Simulation summary

Compound; System; Theory; Remark; Result
a-O₀.₆In₀.₄; Ga substituting for In (Ga(In)), mean of the individual site values; HSE06; "this method missed its lab check; a learned potential made the glass; only 3 of 6 sites gave a value"; "vertical transition level (+1 → 0) relative to the valence band maximum 1.99 eV; vertical defect level below Ec, charge state +1 to 0 0.18 eV"
a-Ge₀.₀₇Sb₀.₃₅Te₀.₅₈; -; r2SCAN+rVV10; "a learned potential made the glass; this method failed its lab check; its conductivities tend to be low"; harmonic (Allen-Feldman) thermal conductivity at 600 K 0.160 W m-1 K-1
a-N₀.₅₂Si₀.₄₈ (2.982 g/cc); -; r2SCAN+rVV10; "a learned potential made the glass; this method failed its lab check; its conductivities tend to be low"; harmonic (Allen-Feldman) thermal conductivity at 600 K 1.67 W m-1 K-1
a-Al₀.₄₇Si₀.₃₅Ti₀.₁₁Ba₀.₀₇O₁.₆₉₅; -; r2SCAN+rVV10; a learned potential made the glass; "dielectric constant (electronic part) 2.74; zero-frequency dielectric constant 7.74"